Simulation summary

compound	symmetry	system	theory	remark	result
the second intermediate in the aqueous cleavage of the Ti-O bond of TiF3-OSi(OH)3 (a cluster model of a silicate of Ti) by HCl	-	3 further explicit waters, etchant at 1 mol/L, its parts already together, a path on which the metal first binds the new group; at this point: with the bond whole and a new group other than water on the metal	ωB97M-V/SMD//B3LYP-D4	-	Ti-O Wiberg bond order (bond to the leaving group) 0.33; charge of the central Ti in Knizia's intrinsic atomic orbital scheme 1.52 e; IAO charge on the leaving O -0.86 e; Ti-Cl Wiberg bond order (new bond) 0.86
encounter complex in the gas-phase protolytic reaction of Al(C2H5)2(CH3O) with CH3OH yielding Al(C2H5)(CH3O)2 and C2H6	-	singlet	ωB97X-D3(BJ)	-	scissile Al–C bond distance 1.96 angstrom; Al-C Mayer bond order (bond broken by the reaction) 1.01; scissile H–O bond distance 0.98 angstrom; H-O Mayer bond order (bond broken by the reaction) 0.90; separation of the aluminum and oxygen atoms between which the reaction forms a bond 1.99 angstrom; aluminum-oxygen bond order from Mayer analysis for the bond that the reaction forms 0.48
gas-phase oxidative addition of HCl at Rh(hfac)(CO)2 to form RhH(hfac)Cl(CO)2	-	hfac: hexafluoroacetylacetonate	ωB97M-V//ωB97X-D3(BJ)	-	κ_Eckart (highest TS, 100 °C) 1.5; κ_Eckart (highest TS, 200 °C) 1.3; κ_Eckart (highest TS, 300 °C) 1.2; κ_Eckart (highest TS, 400 °C) 1.1
ordered Hf0.5Zr0.5O2	Pc, no. 7	W–H complex (W_Hf–H_i), net spin 1 μB at charge -2 and 0 μB at charge -3, in a metastable form at charge -3	DD-r2SCAN	-	transition level ε(2-/3-) measured from the VBM 5.77 eV; transition level ε(2-/3-) measured down from the CBM 0.56 eV
4H-CSi	P6_3mc, no. 186	B–Cl complex (BSi–ClC), 4H polytype, charge -1, spin 1/2, on the hexagonal site of C and the quasi-cubic site of Si, about C1 symmetry, nucleus: Si with 4 C at 1.88 to 1.90 Å, 2.67 Å from the atom with the most spin	DD-PBE0 on HSE06 geometries	-	integrated spin magnetization in the atom's Voronoi volume 0.060 electrons
diffusion of oxygen in bulk iridium	-	-	RPBE	the same calculation in r2SCAN missed its lab check	energy of substitutional O relative to the lowest-energy O configuration there 0.00 eV; relative stability of the O interstitial (energy above the lowest-energy O state there) 0.42 eV
hydroxylated monoclinic HfO2(001), with 7.6 bridging OH per nm²	-	reacted NF3 (split into NO (with O from the slab, on O) and 3 × F (on Hf)), coverage 0.95 per nm²	r2SCAN on r2SCAN+rVV10 geometries	other products may be lower	ΔE_vac (adsorbate-covered minus adsorbate-free surface) 0.05 eV
a shorted capacitor of tetragonal (P4mm) BaTiO3 (001) on SrO-ended SrRuO3(001) and under Al(001)	-	17 cation planes thick, ending in TiO2, cubic perovskite SrRuO3 and fcc Al strained to fit the film, abrupt single-domain model, polarized away from the top interface, reached by spontaneous reversal from the opposite polarity, planes counted from the interface that the polarization points away from	r2SCAN+rVV10	not checked against measurements; an electrode reconstructed	mean Bader charge per cation in cation plane 13 2.28 e; mean Bader charge per cation in cation plane 14 1.56 e; mean Bader charge per cation in cation plane 15 2.29 e; mean Bader charge per cation in cation plane 16 1.56 e; mean Bader charge per cation in cation plane 17 2.27 e
amorphous In-Ga-Zn-O (In:Ga:Zn = 4:1:1)	-	O atom (bonded to 2 In and 1 Ga at 1.79 to 2.20 Å), defect-free, quenched sample 7	LAK on r2SCAN geometries	such values missed their lab check; a learned potential made the glass	¹⁷O NMR quadrupolar coupling parameter C_Q 3.71 MHz
Rh substituting for one W atom in the first layer of the W(110) surface	-	-	rev-vdW-DF2	this method missed its lab check on pure metals	substitutional energy of Rh at the W site (μ_Rh and μ_W from the pure solids) -0.44 eV; segregation energy E_seg with respect to the same type of site at a depth of 4.4 Å (negative if this site is favoured) -1.27 eV
A-La2O3	-	Ge-for-La substitution (GeLa), charge -2, spin 1/2, about C1 symmetry, nucleus: La with 7 O at 2.34 to 2.88 Å and 1 Ge at 3.25 Å, 3.25 Å from the atom with the most spin	DFT-HSE06	this charge is never the stable one	integrated spin magnetization in the atom's Voronoi volume 0.014 electrons; d-orbital spin population in the atom's PAW sphere 0.004 electrons; f-projected spin magnetization within the atom's PAW sphere 0.003 electrons
atomic N adsorbed on GaN(10-10), with one F on each top Ga and one H on each top N	-	coverage 1.01 per nm²	r2SCAN+rVV10	not checked against measurements; at best metastable, as a reacted form is lower in r2SCAN+rVV10; a bond of the surface opens	adsorption energy, negative when adsorption is favourable -1.03 eV; E(adsorbate/surface) − E(surface) − ½E(N2) 3.76 eV
reaction Co(acac)3* → Co(CH3C(O)CC(CH3)O)(acac)2* + H* on Co/Si-terminated CoSi2(110)	-	acac: acetylacetonate	optB88-vdW//rev-vdW-DF2	the same calculation in rev-vdW-DF2 missed its lab check	reaction barrier measured from the adsorbed reactant 0.81 eV; TS energy vs. gas-phase reactant -1.20 eV
CH3C(O)CHC(CH2)O on η2-CuAl(001) with mixed Al/Cu termination (cell axes ordered b < c < a)	-	-	rev-vdW-DF2	-	Bader net charge Q_ads -1.73 e; adsorption-induced work function change at a coverage of one adsorbate per 1.23 nm² -0.27 eV; highest adsorbate normal-mode frequency (harmonic approximation) 3098 1/cm
orthorhombic (Pca2_1) Hf0.5Zr0.5O2(001) ferroelectric capacitor with Ta-terminated TaN(111) electrodes at zero bias	-	8 cation planes thick, ordered alloy, rock-salt TaN strained to fit the film, abrupt single-domain model, polarization counted from cubic fluorite, with 1 O added for each outermost cation at its top interface, polarized toward the top interface, planes counted from the interface that the polarization points away from	r2SCAN+rVV10	not checked against measurements; an electrode reconstructed	PDOS of cation plane 7 at the Fermi level 0.021 per eV per cation; PDOS of cation plane 8 at the Fermi level 0.069 per eV per cation
BAs	F-43m	in compression along [100], other stresses relaxed	DFT-r2SCAN	-	lowest phonon frequency at 20% compressive strain (small-supercell wavevectors, translational modes excluded, negative if imaginary) 4.23 THz
solid Bi(C15H39N4Si3) (C15H39N4Si3 has SMILES C[Si](C)(C)[N-]CCN(CC[N-][Si](C)(C)C)CC[N-][Si](C)(C)C)	-	molecular crystal, space group R-3, 2 formula units per primitive cell	r2SCAN-D4//rev-vdW-DF2	the same calculation in rev-vdW-DF2 missed its lab check on differences between like compounds; melting and decomposition are ignored; this method overstates metal-organics' vapor pressures, on average over tenfold	base-10 logarithm of the vapor pressure in Pa at 25 °C -2.5; base-10 logarithm of the vapor pressure in Pa at 100 °C 1.8; base-10 logarithm of the vapor pressure in Pa at 150 °C 3.8; base-10 logarithm of the vapor pressure in Pa at 200 °C 5.3; subl. temp. (VP = 1 mmHg) 381 K
ZrSiO4	I41/amd	P on Si's site next to interstitial H, charge 0, atom: Zr with 8 O at 2.12 to 2.30 Å, 3.1 Å from the defect	HSE06 ΔSCF on r2SCAN geometries	such values missed their lab check, which had only other elements	Zr 3d core-level shift relative to the perfect crystal -0.30 eV
zincblende GaP	-	N–H complex (N_P–H_i), charge +1, C3v symmetry, local vibrational mode: the 2nd highest of 4, a bend or wag of H across its bond to N, 2-fold degenerate	DFT-r2SCAN	-	fraction of the mode's kinetic energy localized on the defect's H atom 0.91; fraction of the mode's kinetic energy localized on the defect's N atom 0.09
hydroxylated monoclinic ZrO2(-111), with 4.5 bridging OH per nm²	-	C atom (bonded to 3 H and C) of intact adsorbed RuCpEt(CO)2, coverage 0.75 per nm²	PBEsol ΔSCF on r2SCAN+rVV10 geometries	not checked against measurements	core-level C 1s binding-energy shift (relative to C bonded to 3 H and C in gaseous RuCpEt(CO)2) -0.34 eV
O-vacancy defect close to the Al2O3-on-In0.5Ga0.5As(001) interface (In0.5Ga0.5As termination: As)	-	5.2 Å into the amorphous Al2O3 from interface 1, the upper As-terminated (001) face of In0.5Ga0.5As against Al2O3, total charge 0, reaction: the O vacancy + H2 → 2 H on its cations	DFT-HSE06	one path at one site in one model; not checked against measurements	initial-state energy, EIS, with the lone neutral site and H2 in the gas phase as the energy zero 0.61 eV; transition-state energy relative to the isolated neutral site and gas-phase H2 1.00 eV; final-state energy relative to the isolated neutral site and gas-phase H2 -0.84 eV
amorphous Ga-Zn-O with Ga:Zn = 1:2	-	random O atom, defect-free	r2SCAN with half a core hole	such values missed their lab check; a learned potential made the glass	onset energy E_onset of the O K absorption edge at 0.25 Mb (average of 56 site values, 1 eV broadening, calibrated against the measured ZnO peak) 532.42 eV; O K-edge XANES onset energy (minimum across 56 sites, 0.25 Mb cross-section criterion, 1 eV broadening, energy scale aligned with the measured ZnO peak) 531.37 eV; upper end of the range of oxygen K-edge onsets across 56 sites (defined at 0.25 Mb, 1 eV spectral broadening, energy axis calibrated with the measured ZnO peak) 533.28 eV; O K-edge onset std. dev. (1σ, 56 sites) 0.39 eV; mean O K-edge absorption threshold energy over the 12 sites coordinated to 2 Ga and 1 Zn (defined at 0.25 Mb, 1 eV broadening, energy axis calibrated on the measured ZnO peak) 532.68 eV; mean O K-edge absorption threshold energy over the 5 sites coordinated to 2 Ga and 2 Zn (defined at 0.25 Mb, 1 eV broadening, energy axis calibrated on the measured ZnO peak) 532.65 eV
O/InP(110) with 16.3 O atoms nm⁻² adsorbed on the originally clean surface	-	removal of one surface atom as InO(g), 1.47 nm² cell	r2SCAN+rVV10	not checked against measurements; a rebuilt layer, which a real surface needn't reach; an upper bound	lowest removal energy found among the sites, with any ligands supplied by the surface 8.13 eV
Ir substituting for one Rh atom in the first layer of the Rh(100) surface	-	-	rev-vdW-DF2	this method missed its lab check on pure metals	substitutional energy of Ir at the Rh site (μ_Ir and μ_Rh from the pure solids) 0.20 eV; segregation energy E_seg with respect to the same type of site at a depth of 3.7 Å (negative if this site is favoured) 0.27 eV
low quartz (O2Si)	-	Ga–H complex (Ga_Si–H_i), in its lowest form at each charge	HSEsol	not checked against measurements	relaxation volume of the defect with charge 0 10.5 Å3; formation energy sensitivity to equibiaxial tensile strain in the (001) plane for the defect with charge 0, ∂E_form/∂ε -47 meV/%; strain derivative of the defect formation energy for uniaxial stress along [100] (tensile strain positive), charge state 0, minimum over defect orientations -41 meV/%; highest slope of formation energy vs. tensile strain among defect orientations, uniaxial stress along [100], charge 0 -1 meV/%
polar o-phase Hf0.5Zr0.5O2 (Pca2_1) doped with Mg on 3.12% of cation sites, with 1.56% of the O sites vacant for charge compensation and a further 1.56% vacant uncompensated	-	stress-free, one quasi-random Zr16Hf15MgO62 cell	DFT (LDA)	not checked against measurements	εr^S (static, mean) 23.5; one third of the trace of the optical dielectric tensor 5.47; εa at fixed strain (static, long axis) 20.5; constant-strain static dielectric constant, b-axis component 25.4; static dielectric constant parallel to the polarization axis c at constant strain 24.7
thermal ALD of NiSi2 on Si-terminated NiSi2(111) from Ni(CH2CHCH2)2, then Si2H6	-	doses: 10 Pa for 2 s then 100 Pa for 10 s, with 5 s purges	a mean-field microkinetic model on r2SCAN+rVV10//rev-vdW-DF2 (worse than guessing on published processes)	this model missed its lab check; growth from the precursor alone may be false; the model has no sink for the precursor's carbon, so any that stays limits growth; saturation is unsure, as dense layers rebuild the surface; self-limited growth, off the film's composition	net growth per cycle (GPC) of Ni at 100 °C 5.8 atoms/nm²; net growth per cycle (GPC) of Si at 100 °C 3.9 atoms/nm²
Ti substituting for Al at the Σ5 (310)[001] symmetric tilt grain boundary in θ-CuAl2	-	2.2 solute atoms per nm²	LAK + Landauer transport	the same calculation in r2SCAN missed its lab check on pure metals' clean boundaries; may include another fault beside the boundary; may not be converged	ΔγGB (specific resistance change from the clean GB) 0.321 fΩ m²; RA 0.845 fΩ m²; mean electron reflection probability 43.4 %; areal Landauer conductance 0.5137 ×10¹⁵ S/m²
O vacancy near the interface between amorphous HfO2 and monolayer WS2, HfO2 on top	-	3.2 Å into the amorphous HfO2 from interface 1, total charge 0, reaction: among the atoms of the O vacancy + H2, a step that breaks Hf-H and forms Hf-H	RPBE	one path at one site in one model; a more direct path may be much lower; a doubtful saddle; no saddle lies above both ends; not checked against measurements	reverse reaction barrier 1.23 eV
a-SiOₓ (x = 1.75, Si40O70 model)	-	one He atom, at one cell's bottleneck, in a ring of 8 Si and 8 O atoms, centred 2.39 Å from the nearest atom of the undisturbed glass, closest contact He to O 2.48 Å	r2SCAN on r2SCAN+rVV10 geometries	not checked against measurements; the glass is a bond-switching model	percolation barrier for permeation through the glass, measured from the free gas 0.11 eV; overall diffusion barrier along the optimal minimum-energy path (MEP) through the glass, referenced to the lowest-energy site 0.12 eV
bilayer of α-In2Se3-type Ga2Te3 (fourfold side up) on α-In2Se3-type Ga2Te3 (fourfold side down) in AbBcA BcAaB stacking	-	sites lettered from the bottom, anions in capitals	HSE06 on r2SCAN+rVV10 geometries	not checked against measurements; a layer's own planes slip at some shifts, so it may keep its form only by symmetry	valence band edge relative to the vacuum level above the top surface (at 0.33 of the distance from Γ to M) -4.609 eV; contribution of layer 1 from the bottom to the valence band maximum 50 %; contribution of layer 2 from the bottom to the valence band maximum 50 %; conduction-band minimum E_CBM at fractional position 0.87 along Γ→M, with the vacuum level above set to zero -4.001 eV; projected weight of the lowest-energy conduction band state on layer 1 from the bottom 50 %; projected weight of the lowest-energy conduction band state on layer 2 from the bottom 50 %
subsurface interstitial H under the Si-terminated ZrSi2(021) surface	-	axes c < a < b, the most weakly bound atom of an adsorbed layer of 9.8 H atoms/nm² (6 per cell), with the others left on the surface, most stable site 2.58 to 5.16 Å deep	BEEF-vdW on rescaled rev-vdW-DF2 geometries	the same calculation in rev-vdW-DF2 missed its lab check on pure metals	relative energy vs. surface H 1.14 eV